With rev-vdW-DF2, we obtain for an adatom of H on free-standing monolayer WS2 (2H) under 4% biaxial tension (remark: depends on the cell's size; the same atoms are lower as another defect; not checked against measurements) a binding energy of the free neutral atom to the sheet (positive if bound) of 0.80 eV.

With r2SCAN+rVV10, we obtain for an adatom of Al on free-standing monolayer 2H-MoS2 (remark: depends on the cell's size; a carrier spreads over the cell; not checked against measurements) a binding energy of the free neutral atom to the sheet (positive if bound) of 1.67 eV.